Simulation summary

Ti2IrIn in P4/mmm; r2SCAN meta-GGA; maximum spin wave speed c_max: 44 km/s
Al₂Cu₂NbTa in No. 38; r2SCAN meta-GGA; electron count per formula unit in the interstitial region: 0.19
CaO₆OsSc in No. 163, 189Os Mössbauer spectrum; r2SCAN meta-GGA; Os Mössbauer quadrupole coupling constant e²qQ: 5.65 mm/s; Vzz(Os): 7.93 ×10²¹ V/m²; electric field gradient asymmetry η at the osmium nucleus: 0.00
Ga₂SSe₂ in No. 44; r2SCAN+rVV10; Ga root mean square displacement (1D RMSD) at 0 K: 0.045 Å; Se root mean square displacement (1D RMSD) at 0 K: 0.043 Å; S root mean square displacement (1D RMSD) at 0 K: 0.057 Å